Si(110) with a monolayer of H (one on each outermost Si atom), etch step (*Si)(*SiH)SiCl2 + HCl(g) → (*SiH)SiCl3 + *SiH (HCl breaking the Si-Si back bond; once the site has reacted with 1 HCl), simulation cell of 1.25 nm² | HSE06-D3(BJ)//r²SCAN+rVV10 with a ωB97M-V cluster correction (remark: not checked against measurements) | adsorption energy before reaction (negative if bound): -0.22 eV | reaction energy (from the separated reactants to the product): -2.01 eV
α-cristobalite SiO₂(101) with 4.9 single Si-OH groups per nm², reaction O-HfCl2(OH)* + H2O → O-HfCl(OH)2* + HCl (co-reactant's ligand exchange; following O-H* + HfCl4 → O-HfCl3* + HCl and then O-HfCl3* + H2O → O-HfCl2(OH)* + HCl; the grafted Hf is bonded to one O and one OH of the surface), A = 1.63 nm² per surface cell | RPBE//r²SCAN+rVV10 (remark: not checked against measurements) | adsorption energy before reaction (negative if bound): -0.40 eV | reaction energy (from the separated reactants to the separated products): 0.30 eV | reaction energy (from the separated reactants to the adsorbed products, before desorption): 0.17 eV | desorption energy of the gaseous product: 0.13 eV